Computed values

- orthorhombic TaAlSi in Pmn21, #31, m/n superlattice, m = 2, n = 2: r²SCAN average nearest-neighbor distance around Si (CN = 12) 2.814 Å